{"compound": "Al8Co4Mg", "space_group": "I4/mmm, #139", "method": "r2SCAN", "shear modulus of elasticity [GPa]": 79.4, "Young's modulus (Y) [GPa]": 199, "Poisson's ratio σ": 0.25, "volumetric mass density [g/cm3]": 4.44, "K [GPa]": 133, "A^U": 0.19}
{"compound": "Ga4Sr3O9", "space_group": "P-1, #2", "method": "r2SCAN", "shear modulus of elasticity [GPa]": 31.7, "Young's modulus (Y) [GPa]": 84.1, "Poisson's ratio σ": 0.33, "volumetric mass density [g/cm3]": 4.70, "K [GPa]": 80.3, "A^U": 0.94}
{"compound": "calcium scandium silicate (Ca3Sc2Si3O12)", "space_group": "Ia-3d, #230", "method": "r2SCAN", "shear modulus of elasticity [GPa]": 81.3, "Young's modulus (Y) [GPa]": 205, "Poisson's ratio σ": 0.26, "volumetric mass density [g/cm3]": 3.52, "K [GPa]": 144, "A^U": 0.11}
{"compound": "NbCoLaCaO6", "space_group": "Pc, #7", "method": "r2SCAN+U", "shear modulus of elasticity [GPa]": 67.5, "Young's modulus (Y) [GPa]": 177, "Poisson's ratio σ": 0.31, "volumetric mass density [g/cm3]": 5.71, "K [GPa]": 158, "A^U": 0.14}
{"compound": "AuIr2Ba6", "space_group": "P-31m, #162", "method": "r2SCAN", "shear modulus of elasticity [GPa]": 8.8, "Young's modulus (Y) [GPa]": 23.2, "Poisson's ratio σ": 0.32, "volumetric mass density [g/cm3]": 5.93, "K [GPa]": 20.7, "A^U": 0.19}
{"compound": "Ca2GeP2", "space_group": "P21/c", "method": "r2SCAN", "shear modulus of elasticity [GPa]": 32.1, "Young's modulus (Y) [GPa]": 79.8, "Poisson's ratio σ": 0.24, "volumetric mass density [g/cm3]": 3.14, "K [GPa]": 51.3, "A^U": 0.72}
{"compound": "Ru3V2Sc", "space_group": "P4/mmm, #123", "method": "r2SCAN", "shear modulus of elasticity [GPa]": 99.2, "Young's modulus (Y) [GPa]": 258, "Poisson's ratio σ": 0.30, "volumetric mass density [g/cm3]": 8.71, "K [GPa]": 213, "A^U": 0.11}
{"compound": "ordered In0.125Al0.875N", "space_group": "Cm, #8", "method": "r2SCAN", "shear modulus of elasticity [GPa]": 117, "Young's modulus (Y) [GPa]": 293, "Poisson's ratio σ": 0.25, "volumetric mass density [g/cm3]": 3.92, "K [GPa]": 199, "A^U": 0.04}
{"compound": "Al4Au3PtSr2", "space_group": "P-4m2, #115", "method": "r2SCAN", "shear modulus of elasticity [GPa]": 27.6, "Young's modulus (Y) [GPa]": 74.9, "Poisson's ratio σ": 0.35, "volumetric mass density [g/cm3]": 8.51, "K [GPa]": 85.4, "A^U": 0.73}
{"compound": "HfMnCo", "space_group": "Imma", "method": "r2SCAN", "shear modulus of elasticity [GPa]": 80.3, "Young's modulus (Y) [GPa]": 202, "Poisson's ratio σ": 0.26, "volumetric mass density [g/cm3]": 11, "K [GPa]": 137, "A^U": 0.60}
{"compound": "V6MoGe", "space_group": "Cmmm", "method": "r2SCAN", "shear modulus of elasticity [GPa]": 70.1, "Young's modulus (Y) [GPa]": 188, "Poisson's ratio σ": 0.34, "volumetric mass density [g/cm3]": 7.27, "K [GPa]": 202, "A^U": 0.03}
{"compound": "Cs3Fe2F9", "space_group": "P63/mmc", "method": "r2SCAN+U", "shear modulus of elasticity [GPa]": 12.0, "Young's modulus (Y) [GPa]": 31.1, "Poisson's ratio σ": 0.29, "volumetric mass density [g/cm3]": 4.40, "K [GPa]": 24.1, "A^U": 0.08}
{"compound": "K2EuWO4(PO4)", "space_group": "Ibca", "method": "r2SCAN", "shear modulus of elasticity [GPa]": 22.3, "Young's modulus (Y) [GPa]": 58.8, "Poisson's ratio σ": 0.32, "volumetric mass density [g/cm3]": 4.47, "K [GPa]": 52.4, "A^U": 2.2}
{"compound": "Al8Au3Y3", "space_group": "C2/m, #12", "method": "r2SCAN", "shear modulus of elasticity [GPa]": 49.2, "Young's modulus (Y) [GPa]": 127, "Poisson's ratio σ": 0.29, "volumetric mass density [g/cm3]": 6.70, "K [GPa]": 98.0, "A^U": 0.66}
{"compound": "Pd2CoSe2", "space_group": "Ibam, #72", "method": "r2SCAN", "shear modulus of elasticity [GPa]": 44.9, "Young's modulus (Y) [GPa]": 118, "Poisson's ratio σ": 0.32, "volumetric mass density [g/cm3]": 8.91, "K [GPa]": 108, "A^U": 0.06}
{"compound": "Hf5YN6", "space_group": "C2/m, #12", "method": "r2SCAN", "shear modulus of elasticity [GPa]": 166, "Young's modulus (Y) [GPa]": 410, "Poisson's ratio σ": 0.24, "volumetric mass density [g/cm3]": 12.3, "K [GPa]": 261, "A^U": 0.30}